rVV10 predicts that InSbS3 in C2/m (+1% biaxial strain in the (100) plane) has an atomic volume of 25.6 Å³ per atom.
BLYP gives NiAgIn4 in P4/mmm (remark: without LO-TO splitting) a top zone-centre optical mode of 146 cm^-1.
optB88-vdW predicts that Ti3Ir2CoAl3 in P-62m has an atomic volume of 14.8 Å³ per atom.
PBEsol gives Fr4Au4Se3S in Imm2 (P = 4.5 GPa) an atomic volume of 29.8 Å³ per atom.
rVV10 predicts that Ti2SSe3 in Pm (+1.5% uniaxial strain along [100]) has an average DOS within approximately ±0.2 eV of the Fermi level of 0.266 states/eV per atom, a strain-induced change in total energy of 0.501 meV atom⁻¹ and an axial stress under uniaxial loading (tensile positive) of 0.514 GPa.
PBEsol predicts that Mn3Pt in Pm-3m has a length of lattice vector a of 3.593 Å, a theoretical density of 12.88 g/cm^3, a mean distance to the closest neighbouring atom of 2.541 Å and a mean bond length at the Mn site for 12-fold coordination of 2.541 Å.
WC gives MnCrAlB2 in C2/m an average DOS within approximately ±0.4 eV of the Fermi level of 0.471 states/eV per atom.
PBEsol gives Mo3Au2 in I4/mmm an atomic volume of 16.0 Å³ per atom.
WC gives Pb3SnS4 in C2/m (remark: doubtful: the gap is so narrow that the bands may be crossed or inverted) a theoretical band-gap energy of 0.04 eV.
DD-RSH-CAM gives Ba3BrCl5 in Amm2 a theoretical band-gap energy of 7.26 eV.
PET-MAD-S 1.6 (machine-learned potential) gives MgYZnGa in F-43m a formation energy from the elements of -0.43 eV/atom.
Stillinger-Weber (force field) gives CdHgSeTe in R3m ((0001) in-plane biaxial strain of +3%) an atomic volume of 31.9 Å³ per atom.
HISS gives Nb2BAs in P6_3/mmc an atomic volume of 14.5 Å³ per atom.
EAM (force field) gives AuPd4 in I4/mmm an atomic volume of 15.5 Å³ per atom.
BEEF-vdW predicts that Y3SbSe2 in Immm (on the lattice of Y3SbTe2) has a theoretical band-gap energy of 0.00 eV.
EAM (force field) predicts that Ta3Pd2 in I4/mmm (-2% biaxial strain in the (001) plane) (remark: without LO-TO splitting) has a top zone-centre optical mode of 168 cm^-1.
HSE06+D3 gives SiCl3 in R-3 (at 4 GPa) a relative volume variation of -25.05 %.
PET-OMat-S (machine-learned potential) gives YScInN3 in Imm2 ((001) in-plane biaxial strain of -0.5%) an atomic volume of 13.0 Å³ per atom.
r2SCAN+SOC gives Zr2InC in R3m an atomic volume of 18.4 Å³ per atom.
PBEsol predicts that Nb2Ta2CN3 in Pm (remark: without LO-TO splitting) has a top zone-centre optical mode of 695 cm^-1.
HSE06 predicts that ordered Ta3Mo0.5W1.5 in Amm2 has a bulk elastic modulus of 240 GPa.
PBEsol predicts that CoAu3 in P4/mmm (remark: not the ground state; without LO-TO splitting) has a top zone-centre optical mode of 214 cm^-1.
As measured, Si0.5Ge0.5 (alloy, amorphous) has an optical gap of 1.43 eV (film, hydrogenated a-Si,Ge:H, about 50 at.% Ge, magnetron sputtered, Tauc plot). r²SCAN predicts that zinc-blende SiGe in F-43m (+2.25% uniaxial strain along [110], other dimensions held) has a theoretical band-gap energy of 0.64 eV.
r²SCAN gives YLuV2O8 in I-4 a wavenumber of the lowest-lying optical phonon at the Brillouin zone centre (negative if imaginary) of 128.5 cm^-1, an average electronic part of the relative permittivity of 4.716, a n_∞ (orientational average) of 2.172 and a refractive index difference n_e − n_o of -0.103.
PET-OMAD-S (machine-learned potential) gives Hg2Zn3SSe4 in R3m an elastic stiffness coefficient c44 of 16.95 GPa, a Poisson's ratio (Hill) of 0.344, a speed of sound (longitudinal, polycrystalline) of 3.611 km s⁻¹, a transverse acoustic velocity v_T in polycrystalline form of 1.760 km s⁻¹ and a Debye temperature from elastic constants of 203.7 K.
PBEsol predicts that Be3ZnS3Se in R3m has a formation energy from the elements of -0.91 eV/atom.
RS-DDH gives ordered In0.5Al0.5Sb in Pmn2_1 a theoretical band-gap energy of 0.95 eV.
SevenNet-0 (machine-learned potential) gives CdLaSn in P6_3/mmc a bulk elastic modulus of 44 GPa.
r²SCAN predicts that MgWS4 in P2/c (-4.5% biaxial strain in the (100) plane) has a wavenumber of the lowest-lying optical phonon at the Brillouin zone centre (negative if imaginary) of 46.93 cm^-1.
HSE06 gives YPdAg4 in R3m a wavenumber of the lowest-lying optical phonon at the Brillouin zone centre (negative if imaginary) of 39.52 cm^-1.
MACE-MPA-0 (machine-learned potential) predicts that Ga3AlSb3As in Pm has a speed of sound (longitudinal, polycrystalline) of 4.164 km s⁻¹, a transverse acoustic velocity v_T in polycrystalline form of 2.302 km s⁻¹ and a Debye temperature from elastic constants of 250.6 K.
PBEsol gives Zr2Ti2GeSi in P4mm ((001) in-plane biaxial strain of +2%) an average DOS within approximately ±0.2 eV of the Fermi level of 0.893 states/eV per atom, a strain-induced change in total energy of 11.49 meV atom⁻¹ and an average in-plane stress (tensile positive) of 5.048 GPa.